With MACE-MPA-0 (machine-learned potential), we obtain for stishovite (SiO2) [P42/mnm] a formation energy from the elements of -2.78 eV atom⁻¹. As measured, it has a formation enthalpy of -874.4 kJ/mol (stishovite, 298 K).

Calculations on CrP (chromium phosphide) [P63/mmc] with GGA-PBEsol yield a formation energy from the elements of -0.60 eV atom⁻¹. Experimentally, CrP (Pnma) has a formation enthalpy of -106.7 kJ/mol (298 K).

Calculations on inverse perovskite Sc3AlN (lattice fixed to that of Sc3InN) with GGA-PBE yield a D(E_F) of 0.523 states/eV per atom.

Calculations on AlBNAs [P-6m2] with MACE-MPA-0+D3(BJ) (machine-learned potential) (remark: doubtful: it relaxed to a cell whose proportions differ from the given one's by over 8%; without LO-TO splitting) yield a highest Γ-point phonon frequency of 680 1/cm.